Computed values

Task: estimate the r2SCAN+rVV10 result for Li2MgPb (Fm-3m).
Answer: bulk modulus 34 GPa